Computed values

Task: estimate the r2SCAN+rVV10 result for a surface Re atom (bonded to 9 Re, and to C and Si of the adsorbate; 0.1 Å above the adsorbate-free surface's top heavy atom) beside the adsorbed product of the step SiMe3(NMe2) → SiMe3* + NMe2* on bare Re(0001) (coverage 0.95 per nm²) (remark: the product may have lower forms).
Answer: min. Re-Re bond distance 2.67 angstrom, longest Re–Re bond length 2.84 angstrom, surface–adsorbate Re–C bond length 2.63 angstrom and surface–adsorbate Re–Si bond length 2.65 angstrom